[RPBE on rescaled PBEsol geometries] cobalt (Co) (P63/mmc, no. 194), free-standing (0001) nanofilm (thickness 1.19 nm), thickness: 6 atomic layers, adsorbate: H (ordered, top side only), coverage: 9.6 atoms/nm² (remark: not checked against measurements): E_ads per H atom (vs. ½ H2, negative = exothermic, ZPE excluded) = -0.36 eV